Calculated properties

compound  space group  system  theory  remark  substitution energy [eV]
beta-magnesium molybdate  No. 12  magnesium-site indium (site 1 of 2), 1/4 substitution  DFT-HSE06  doubtful: it includes the strain energy of another functional's geometry  4.67
L12 FePd3  Pm-3m  Re substituting for Pd, 1 in 24  optPBE-vdW  doubtful: it includes the strain energy of another functional's geometry  1.11